When the ligand transfer Cl* + CF3COOH → CF3COO* + HCl, which hands CF3COO to a top Hf atom (originally bonded to 4 O and 3 Cl) on Cl-covered monoclinic HfO2(-111), 9.2 Cl atoms/nm² (1.31 nm² supercell) is calculated with r2SCAN+rVV10 (remark: includes the strain of a crowded layer), the O-Hf separation at the saddle point (bond formed in the reaction) is 2.10 Å, the H-Cl separation at the saddle point (bond formed in the reaction) is 1.45 Å, the H-O separation at the saddle point (bond broken in the reaction) is 1.30 Å, the Cl-Hf distance at the transition state, a bond that the reaction breaks, shorter of two is 3.67 Å, the Cl-Hf distance at the transition state, a bond that the reaction breaks, longer of two is 4.13 Å and the lower-bound estimate of the imaginary harmonic frequency at the transition state is 83 cm⁻¹.